{"formula": "TiGaTa2C4", "sg": "P2/m", "xc": "r²SCAN+D3(BJ)+SOC", "formation energy per atom [eV atom⁻¹]": -0.33}
{"formula": "ordered Cs0.5K0.5Br", "sg": "R-3m", "xc": "PET-MAD-S 1.6 (machine-learned potential)", "formation energy per atom [eV atom⁻¹]": -2.10}